Simulation summary

A surface Hf atom (bonded to 6 O; 0.8 Å below the adsorbate-free surface's top heavy atom) beside intact adsorbed Si2H6 on clean monoclinic HfO2(001) slab (adsorbate coverage of 0.95 per nm²) was studied in r2SCAN ΔSCF on r2SCAN+rVV10 geometries (remark: its lab check passed, but had no case like this; the surface is metastable, as it has a lower form; its calibration, in a metal, may not carry over; at best metastable, as a reacted form is lower; a bond of the surface opens; less sure for a transition metal in a compound), where its BE(Hf 4f7/2) relative to E_vac of the surface prior to adsorption (single-line experimental calibration) equals 22.20 eV.